DFT results

According to HSE06, a (001) slab of YLF (YLF) (8.0 Å thin film) has an ionization potential (IP) of 10.3 eV.

At the MS-PBEl level, a sheet of Sn3S4Se2 in R3 (2 layers) shows an effective mass of electrons of 0.37 mₑ.

At the HSE06+D3(BJ) level, a neutral S vacancy (V_S) (site 8 of 9) in ordered Hf0.8Zr0.2S1.8Te0.2 in P3m1, trigonal (45-atom supercell, referenced to the pure elements) (remark: doubtful: it includes the strain energy of another functional's geometry) shows a formation enthalpy of 4.4 eV.

At the PET-OMat-S (machine-learned potential) level, a neutral N vacancy (V_N) (site 1 of 4) in Ti4NbCN4 in R3m, rhombohedral (40-atom supercell, referenced to the pure elements) shows a formation enthalpy of 2.6 eV.

At the vdW-DF3-opt2 level, Ta3MoSi2 in Fmm2 shows a density of electronic states g(E) within roughly 0.2 eV on either side of the Fermi level of 0.792 states/eV per atom.

According to HSE06, Ta2CrSe6 in C2/m, monoclinic (remark: doubtful: it includes the strain energy of another functional's geometry) has an enthalpy of formation of -0.8 eV/atom.

According to TM, TaMo2B2 in P4/mbm, tetragonal has an enthalpy of formation of -0.5 eV/atom.

At the r2SCAN level, a Zr substitutional on Ca (Zr_Ca) in CaLa5 in P4/mmm, tetragonal (1/4 substitution) shows a density of electronic states g(E) within roughly 0.4 eV on either side of the Fermi level of 1.422 states/eV per atom.

According to r²SCAN+SOC, Ti substituting for As in Ag3AsO4 in P-43n (1 in 4) has a density of electronic states g(E) within roughly 0.4 eV on either side of the Fermi level of 0.392 states/eV per atom.

At the HSE06 level, a (001) slab of ZrAu in P4/nmm, tetragonal (12.6 Å thin film) shows a density of electronic states g(E) within roughly 0.2 eV on either side of the Fermi level of 0.501 states/eV per atom.

According to r²SCAN+rVV10, a neutral Co vacancy (V_Co) in Rh7Co2 in P-31m, trigonal (supercell of 27 atoms, under rhodium-rich conditions) (remark: not the ground state; doubtful: it includes the strain energy of another functional's geometry) has a formation enthalpy of 2.2 eV.

According to HSE06+D3, a free-standing 2D crystal of NaCN4H3O in Pmma, orthorhombic (1 layer thick) has a thickness excluding van der Waals radii of 5.034 angstrom, an a of 5.899 angstrom and a lattice constant b of 6.122 angstrom.